Ge3 O1 Ti5 [P6$_{3}$/mcm, #193] was studied in MGGAC, where its density of states N(E) averaged over approximately E$_{F}$ ± 0.4 eV equals 0.527 states/eV per atom.

The point defect O$_{\mathrm{P}}$ (site 3 of 5) in ordered Ta$_{0.125}$Nb$_{0.875}$P [Cmm2, #35] (dopant: O, 6.25%) was studied in r2SCAN, where its density of states N(E) averaged over approximately E$_{F}$ ± 0.4 eV equals 0.272 states/eV per atom.

A neutral Cu vacancy in Nb2Co3Cu [R-3m] (24-atom cell) was studied in r2SCAN+rVV10 (remark: doubtful: the cells may be in different spin or electronic states, so their differences needn't come from the stated change), where its density of states N(E) averaged over approximately E$_{F}$ ± 0.4 eV equals 0.984 states/eV per atom and its total spin magnetic moment of the cell equals 23.27 μB.

Sb substituting for Bi (next to 4 Bi and 8 Th) in ThBi [Imma] (1 in 16) was studied in HSE06, where its density of states N(E) averaged over approximately E$_{F}$ ± 0.4 eV equals 0.751 states/eV per atom.

The point defect V$_{\mathrm{Si}}$ (q = 0) (site 5 of 15) in ordered Sn$_{0.0625}$Si$_{0.9375}$ [P3m1, #156] (simulation box of 64 atoms) was studied in LDA, where its density of states N(E) averaged over approximately E$_{F}$ ± 0.4 eV equals 0.105 states/eV per atom.

A15 tungsten was studied in GAM, where its density of states N(E) averaged over approximately E$_{F}$ ± 0.4 eV equals 0.396 states/eV per atom.

Within r2SCAN, the point defect Al$_{\mathrm{Cu}}$ (q = 0) in Ag2 Al2 Cu1 [Imm2, #44] (simulation box of 35 atoms) is found to have a density of states N(E) averaged over approximately E$_{F}$ ± 0.4 eV of 0.287 states/eV per atom.

The point defect Zr$_{\mathrm{Sc}}$ (site 2 of 3) in C5 Sc8 [C2/m, #12] (1/16 substitution) was studied in MGGAC, where its density of states N(E) averaged over approximately E$_{F}$ ± 0.4 eV equals 0.494 states/eV per atom.

The point defect Ti$_{\mathrm{Sc}}$ (q = 0) (site 1 of 2) in N4 Sc3 Ti1 [Cmmm, #65] (simulation box of 32 atoms) was studied in HSE03, where its density of states N(E) averaged over approximately E$_{F}$ ± 0.4 eV equals 0.184 states/eV per atom.

Within r2SCAN, Ge8 Ir1 Ni2 Pt1 Zr4 [Cm, #8] is found to have a density of states N(E) averaged over approximately E$_{F}$ ± 0.4 eV of 0.352 states/eV per atom.

B substituting for N (site 3 of 3) in Sc4HfN5 [Immm] (10% B) was studied in r2SCAN, where its density of states N(E) averaged over approximately E$_{F}$ ± 0.4 eV equals 0.193 states/eV per atom.

The point defect Pd$_{\mathrm{Ru}}$ in CsCl-type ruthenium monosilicide [Pm$\bar{3}$m, #221] (1/16 substitution) was studied in PBEsol, where its density of states N(E) averaged over approximately E$_{F}$ ± 0.4 eV equals 0.297 states/eV per atom.

Within r2SCAN+rVV10, the point defect Fe$_{\mathrm{Ge}}$ in Ge3 Ti5 [P6$_{3}$/mcm, #193] (1/12 substitution) is found to have a density of states N(E) averaged over approximately E$_{F}$ ± 0.4 eV of 0.741 states/eV per atom.

Within AM05, Ag1 C3 Ti4 [P6$_{3}$/mmc, #194] is found to have a density of states N(E) averaged over approximately E$_{F}$ ± 0.4 eV of 0.470 states/eV per atom.

Ag8Ga2Sb [C2/m] was studied in PBEsol (remark: doubtful: the k-mesh, or the interpolation on it, may be too coarse), where its density of states N(E) averaged over approximately E$_{F}$ ± 0.4 eV equals 0.304 states/eV per atom.

Ti2Cu2Al11Ga [P1] (close pair) was studied in HSE06, where its density of states N(E) averaged over approximately E$_{F}$ ± 0.4 eV equals 0.245 states/eV per atom.

WIr2Rh [Amm2] was studied in vdW-DF3-opt2, where its density of states N(E) averaged over approximately E$_{F}$ ± 0.4 eV equals 0.632 states/eV per atom.

The point defect Cu$_{\mathrm{Ir}}$ in Ge3 Ir1 La2 [P6/mmm, #191] (1/4 substitution) was studied in r2SCAN, where its density of states N(E) averaged over approximately E$_{F}$ ± 0.4 eV equals 0.422 states/eV per atom.

Within HSE06, Ca3Cu3Zn8 [C2/m] is found to have a density of states N(E) averaged over approximately E$_{F}$ ± 0.4 eV of 0.357 states/eV per atom.

Within PBEsol, a vanadium-for-Ni substitution in tetrataenite (NiFe) (dopant: V, 25%) (remark: doubtful) is found to have a density of states N(E) averaged over approximately E$_{F}$ ± 0.4 eV of 0.980 states/eV per atom, a spin polarisation in the vicinity of the Fermi level of -22.81 %, a total spin magnetic moment of the cell of 9.077 μB and a highest spin moment of any atom of 2.193 μB.

Within r2SCAN, the point defect Ge$_{\mathrm{Sn}}$ in Ca1 Sn2 Y1 [P4/mmm, #123] (1/16 substitution) is found to have a density of states N(E) averaged over approximately E$_{F}$ ± 0.4 eV of 0.551 states/eV per atom.

The point defect Ta$_{\mathrm{Hf}}$ in Hf1 Te6 Ti1 Zr1 [P3m1, #156] (1/4 substitution) was studied in rev-vdW-DF2, where its density of states N(E) averaged over approximately E$_{F}$ ± 0.4 eV equals 0.428 states/eV per atom.

Within HSE06, Ag3 Ir1 Sc4 [R$\bar{3}$m, #166] is found to have a density of states N(E) averaged over approximately E$_{F}$ ± 0.4 eV of 0.516 states/eV per atom.

Within LDA, the point defect V$_{\mathrm{O}}$ (q = 0) in O1 Sc3 Zn1 [P6$_{3}$/m, #176] (simulation box of 30 atoms) is found to have a density of states N(E) averaged over approximately E$_{F}$ ± 0.4 eV of 0.949 states/eV per atom.